First-principles data

We ran r2SCAN on trigonal In₂AlN₂As (space group P3m1, #156) (remark: without LO-TO splitting) and found that its top optical phonon is 731 cm⁻¹.
We ran PBEsol on orthorhombic Cu₂GeS₂Te (space group Imm2, #44) (-2% uniaxial deformation along [010]) (remark: without LO-TO splitting) and found that its top optical phonon is 374 cm⁻¹.
When orthorhombic BaPdZn₂In (space group Imm2, #44) (at 2 GPa) is calculated with r2SCAN (remark: without LO-TO splitting), the top optical phonon is 182 cm⁻¹.
We ran LC-ωPBE+SOC on BaSrBiTaO6 (space group Cm) (remark: without LO-TO splitting) and found that its top optical phonon is 822 cm⁻¹.
We ran MACE-MPA-0 (machine-learned potential) on orthorhombic MgSn₂Bi₂ (space group Cmc2₁, #36) (remark: without LO-TO splitting) and found that its top optical phonon is 154 cm⁻¹.
We ran HISS on trigonal LaSc₂NC₂ (space group P-3m1, #164) (remark: without LO-TO splitting) and found that its top optical phonon is 594 cm⁻¹.
We ran SevenNet-l3i5 (machine-learned potential) on GaSc4N5 (space group I4/m) (remark: without LO-TO splitting) and found that its top optical phonon is 571 cm⁻¹.
When Cs2CaCd2Se4 (space group C2/m) (-3% biaxial strain in the (010) plane) is calculated with r2SCAN (remark: without LO-TO splitting), the top optical phonon is 215 cm⁻¹.
We ran PET-OMAD-S (machine-learned potential) on tetragonal Nb₂Co (space group I4/mcm, #140) ((110) in-plane biaxial strain of -3%) (remark: without LO-TO splitting) and found that its top optical phonon is 308 cm⁻¹.
We ran PBEsol on Ta2WVP4 (space group P-6m2) (remark: without LO-TO splitting) and found that its top optical phonon is 437 cm⁻¹.
When tetragonal TiNbSb (space group I4mm, #107) is calculated with MACE-MPA-0 (machine-learned potential) (remark: without LO-TO splitting), the top optical phonon is 212 cm⁻¹.
When tetragonal MgY₂ScN (space group P4/mmm, #123) is calculated with PBEsol (remark: without LO-TO splitting), the top optical phonon is 419 cm⁻¹.
When cubic Ag₃AsSe₄ (space group P-43m, #215) is calculated with PBEsol (remark: without LO-TO splitting), the top optical phonon is 220 cm⁻¹.
When Ba2Lu2O5 (space group P4/mmm) (at 8 GPa) is calculated with PBEsol (remark: without LO-TO splitting), the top optical phonon is 785 cm⁻¹.
When La2Mn2O3Te2 (space group I4/mmm) (-1.6% biaxial strain in the (100) plane) is calculated with HSE06 (remark: without LO-TO splitting), the top optical phonon is 447 cm⁻¹.
When orthorhombic Cs₂MgBrClI₂ (space group Immm, #71) is calculated with r2SCAN+D4 (remark: without LO-TO splitting), the top optical phonon is 203 cm⁻¹.